Formula, Case, Method, Remark, Relative energy of OH beside two trapped electrons with respect to the hydride (q = -1) [eV]
"hydrogen interstitial defect in a-In-Sc-O, In/Sc = 5/1", mean over sites, HISS, "a learned potential made the glass; not checked against measurements; some of its traps are shallow in r2SCAN, and may ionise in a larger cell", -0.24